{"formula": "LaYRu2Zn", "sg": "Cm", "case": "Hf(Y) center, site fraction 1/6", "xc": "HISS", "N(E) within ~0.4 eV of EF [states/eV per atom]": 0.432}
{"formula": "Li2UBr6", "sg": "P-31c", "case": "atomically thin sheet, layer count 1", "xc": "LDA+U", "remark": "not the ground state", "harmonic average of the effective mass of holes over crystal directions [m_e]": 2.085, "largest local spin magnetic moment μ_spin [Bohr magnetons]": 1.937}